Calculated properties

r2SCAN + T-matrix and Boltzmann transport predicts that Hf_B in cubic AsB (F-43m, #216) (charge +1, Hf relaxed off the site, no free-carrier scattering, 1e20 defects/cm³) (remark: this method missed its lab check on dopants that give free carriers) has a reduction of the lattice thermal conductivity at 300 K of 94 % and an added thermal resistivity at 300 K of 11 m K/kW.
HSE06 (partly with r2SCAN force constants) + T-matrix and Boltzmann transport predicts that Gd_Ga in wurtzite GaN (neutral, 1e20 defects/cm³, averaged over directions) (remark: the same calculation in r2SCAN missed its lab check; from a small supercell, whose images affect the defect strongly) has a reduction of the lattice thermal conductivity at 300 K of 59 % and an added thermal resistivity at 300 K of 6.0 m K/kW.